Computed values

gaseous GeEt3Cl, name: chlorotriethylgermane by G0W0@ωB97X-D3(BJ)//ωB97X-D3(BJ) → binding energy of occupied level 1 (counted from the highest, with levels of like energy grouped) 10.1 eV, binding energy of occupied level 2 (counted from the highest, with levels of like energy grouped) 11.4 eV, binding energy of occupied level 3 (counted from the highest, with levels of like energy grouped) 11.7 eV, binding energy of occupied level 4 (counted from the highest, with levels of like energy grouped) 12.7 eV, binding energy of occupied level 5 (counted from the highest, with levels of like energy grouped) 13.0 eV, binding energy of occupied level 6 (counted from the highest, with levels of like energy grouped) 13.2 eV
the reaction Ir(cod)* → Ir* + cod* on Ir(100), cod: 1,5-cyclooctadiene by harmonic transition-state theory on rev-vdW-DF2 (remark: this method missed its lab check on barriers; a much lower path may exist; no saddle was found on the path) → log10 of the forward rate constant in s⁻¹ (200 °C) -1.2, log10 of the forward rate constant in s⁻¹ (300 °C) 1.4, log10 of the forward rate constant in s⁻¹ (400 °C) 3.2, log10 of the backward rate constant in s⁻¹ (300 °C, per site at unit coverages) 5.6
rutile GeO$_{2}$ (P4$_{2}$/mnm), oxygen vacancies, uncharged defects at 1E20/cm3, mean over crystal directions by PBEsol (partly with r²SCAN force constants) + T-matrix and Boltzmann transport (remark: the same calculation in r2SCAN missed its lab check; a lower structure may have been missed; this charge state may not be the stable one) → lattice thermal conductivity at 200 K 44.7 W/(m K), lattice thermal conductivity at 400 K 23.4 W/(m K), lattice thermal conductivity at 600 K 16.1 W/(m K)
TiC (Fm-3m), Fe on C's site by RPBE on r²SCAN geometries (remark: not checked against measurements) → solution energy (against bulk Fe and diamond) 4.44 eV